[HSEsol] Ru2CoSi (F-43m) (remark: doubtful: the cell is unstable against strain in DFT): modulus of rigidity (Hill average) = 85.88 GPa, Young's modulus (Voigt–Reuss–Hill average) = 230.2 GPa, elastic modulus C11 = 312.9 GPa, elastic modulus C12 = 203.1 GPa, elastic modulus C44 = 115.9 GPa, Hill-averaged Poisson ratio = 0.340
[PBEsol+D3(BJ)] ordered Cd0.5Zn0.5 (Pm-3m): mean density of states in a window of roughly ±0.2 eV centred on EF = 0.369 states/eV per atom
[HSE12] ordered Ga2SiTe0.5Se0.5 (I-4), P = 2 GPa: calculated band-gap energy = 1.56 eV
[MACE-MPA-0+D3(BJ) (machine-learned potential)] Ac2SiI2 (P-3m1): volume per atom = 37.6 A^3/atom